DFT results

We ran r2SCAN+rVV10 on RbBaH3 (#148) and found that its net magnetic moment is 0.00 μB per atom.
When CdBr2 (R-3m) is calculated with r2SCAN+D4, the net magnetic moment is 0.00 μB per atom.
We ran DFT (r2SCAN) on CaNi4B (#191) and found that its net magnetic moment is 0.00 μB per atom.
We ran r2SCAN+rVV10 on PbZn2TiO6 (#146) and found that its net magnetic moment is 0.00 μB per atom.
When CaO2 (C2/c) is calculated with DFT (r2SCAN), the net magnetic moment is 0.00 μB per atom.
When Cs2SnO2 (P21/c) is calculated with r2SCAN+rVV10, the net magnetic moment is 0.00 μB per atom.
When BaCaSiS4 (#62) is calculated with DFT (r2SCAN), the net magnetic moment is 0.00 μB per atom.
We ran DFT (r2SCAN) on SiS2 (I212121) and found that its net magnetic moment is 0.00 μB per atom.
When YPd (Cmcm) is calculated with DFT-LDA, the net magnetic moment is 0.00 μB per atom.
When NaLiMoO4 (#91) is calculated with DFT (r2SCAN), the net magnetic moment is 0.00 μB per atom.
We ran DFT (r2SCAN) on Na8O3(O2) (#123) and found that its net magnetic moment is 0.00 μB per atom.
When GeSe (Pmn21) is calculated with r2SCAN+D4, the net magnetic moment is 0.00 μB per atom.
When BaGaF5 (P212121) is calculated with DFT (r2SCAN), the net magnetic moment is 0.00 μB per atom.
We ran DFT (r2SCAN) on pyroxene-type BiGaO3 and found that its net magnetic moment is 0.00 μB per atom.
We ran r2SCAN+rVV10 on LiZrGa2 (#123) and found that its net magnetic moment is 0.00 μB per atom.
We ran r2SCAN+rVV10 on chalcopyrite ZnSiAs2 and found that its net magnetic moment is 0.00 μB per atom.
When Th3N3H2 (#160) is calculated with r2SCAN+rVV10, the net magnetic moment is 0.10 μB per atom.
When Sr3LaRhO6 (#167) is calculated with DFT (r2SCAN), the net magnetic moment is 0.00 μB per atom.
When Rb2ScInO4 (#12) is calculated with DFT (r2SCAN), the net magnetic moment is 0.00 μB per atom.
We ran vdW-DF3-opt2 on InAsO3 (#148) and found that its net magnetic moment is 0.00 μB per atom.
When CaScPt (#139) is calculated with DFT (r2SCAN), the net magnetic moment is 0.00 μB per atom.
We ran r2SCAN+rVV10 on SrTiO3 (#167) and found that its net magnetic moment is 0.00 μB per atom.
When BaCN2 (#58) is calculated with r2SCAN+rVV10, the net magnetic moment is 0.00 μB per atom.
We ran r2SCAN+rVV10 on CoAuO2 (P63/mmc) and found that its net magnetic moment is 0.00 μB per atom.